r2SCAN+rVV10 predicts that r-TiO₂ (rutile phase) ((111) film strained 50% of the way to the lattice of WO2, space group C2/c) (remark: not checked against measurements) has an O contribution to the valence band maximum of 0.96 and a Ti contribution to the conduction band minimum of 0.96.

r2SCAN+rVV10 gives r-TiO₂ (rutile phase) ((111) film strained 50% of the way to the lattice of SnO2, space group Cc) (remark: not checked against measurements) an O contribution to the valence band maximum of 0.96, a Ti contribution to the conduction band minimum of 0.94 and an O contribution to the conduction band minimum of 0.06.

r2SCAN+rVV10 predicts that the 8-formula-unit CaTiO₃ perovskite supercell with 5 Hf substituted for Ti (one quasi-random cell, stress-free, space group P1) (remark: not checked against measurements) has an O contribution to the valence band maximum of 0.94, a Hf contribution to the valence band maximum of 0.05, a Ti contribution to the conduction band minimum of 0.84, an O contribution to the conduction band minimum of 0.08 and a Hf contribution to the conduction band minimum of 0.06.

r2SCAN+rVV10 gives perovskite BaTiO₃ with 1 Mg_Ti and 2 Ta_Ti substitutions in 8 formula units (lowest arrangement found, stress-free, space group Cm) (remark: not checked against measurements) an O contribution to the valence band maximum of 0.98, a Ti contribution to the conduction band minimum of 0.76, a Ta contribution to the conduction band minimum of 0.14 and an O contribution to the conduction band minimum of 0.08.

r2SCAN+rVV10 predicts that perovskite SrTiO3 ((111) film clamped to the lattice of CaRuO3, space group P-1) (remark: not checked against measurements) has an O contribution to the valence band maximum of 0.97 and a Ti contribution to the conduction band minimum of 0.93.

r2SCAN+rVV10 predicts that anatase TiO2 with 1 Hf for Ti in 8 formula units ((101) film at 0% biaxial strain, space group P-42m) (remark: not checked against measurements) has an O contribution to the valence band maximum of 0.97 and a Ti contribution to the conduction band minimum of 0.97.

r2SCAN+rVV10 predicts that TiO₂ (anatase, 8 f.u.) with B on 1 of the Ti sites and F on 1 of the O sites (lowest arrangement found, stress-free, space group P1) (remark: not checked against measurements) has an O contribution to the valence band maximum of 0.95, a Ti contribution to the valence band maximum of 0.05 and a Ti contribution to the conduction band minimum of 0.97.

r2SCAN+rVV10 gives rutile TiO2 with 1 V for Ti and 1 N for O in 8 formula units (lowest arrangement found, stress-free, space group Cm) (remark: not checked against measurements) an O contribution to the valence band maximum of 0.82, a N contribution to the valence band maximum of 0.09, a V contribution to the valence band maximum of 0.05, a V contribution to the conduction band minimum of 0.51, a Ti contribution to the conduction band minimum of 0.41 and an O contribution to the conduction band minimum of 0.07.

r2SCAN+rVV10 gives a rutile cell of 12 TiO₂ formula units in which 2 Zn and 4 Ta occupy Ti sites (lowest arrangement found, stress-free, space group Cmm2) (remark: not checked against measurements) an O contribution to the valence band maximum of 0.98, a Ti contribution to the conduction band minimum of 0.76 and a Ta contribution to the conduction band minimum of 0.19.

r2SCAN+rVV10 gives a (110) superlattice of perovskite SrTiO3 and BaZrO3 (2 and 2 cation planes in turn, stress-free, space group P2) (remark: not checked against measurements; its symmetry isn't settled) an O contribution to the valence band maximum of 0.99, a Ti contribution to the conduction band minimum of 0.80 and a Zr contribution to the conduction band minimum of 0.13.

r2SCAN+rVV10 predicts that Ca₃Sn₂O₇ in the Ruddlesden-Popper structure (stress-free, space group Cmc21) (remark: not checked against measurements) has an O contribution to the valence band maximum of 0.93, an O contribution to the conduction band minimum of 0.48, a Sn contribution to the conduction band minimum of 0.37 and a Ca contribution to the conduction band minimum of 0.15.

r2SCAN+rVV10 gives rutile TiO2 with 1 Y for Ti and 1 P for Ti in 8 formula units (lowest arrangement found, stress-free, space group P1) (remark: not checked against measurements) an O contribution to the valence band maximum of 0.97, a Ti contribution to the conduction band minimum of 0.93 and an O contribution to the conduction band minimum of 0.07.

r2SCAN+rVV10 gives the perovskite compound SrTiO₃ ((001) film at +0.5% biaxial strain, space group Ima2) (remark: not checked against measurements; its symmetry isn't settled) an O contribution to the valence band maximum of 0.98 and a Ti contribution to the conduction band minimum of 0.94.

r2SCAN+rVV10 predicts that F-doped rutile TiO₂ with 4 F replacing O and 1 Ti vacancy per 16 formula units (lowest arrangement found, stress-free, space group P1) (remark: not checked against measurements) has an O contribution to the valence band maximum of 0.95, a Ti contribution to the conduction band minimum of 0.95 and an O contribution to the conduction band minimum of 0.05.

r2SCAN+rVV10 gives a rutile TiO₂ supercell (8 formula units) with 1 Sn substituting for Ti ((101) film clamped to the lattice of IrO2, space group P-1) (remark: not checked against measurements; for one orientation of the dopants) an O contribution to the valence band maximum of 0.98, a Ti contribution to the conduction band minimum of 0.93 and an O contribution to the conduction band minimum of 0.06.

r2SCAN+rVV10 predicts that Al-doped rutile TiO₂ with 2 Al replacing Ti and 1 O vacancy per 16 formula units (one quasi-random cell, stress-free, space group Cm) (remark: not checked against measurements) has an O contribution to the valence band maximum of 0.98 and a Ti contribution to the conduction band minimum of 0.95.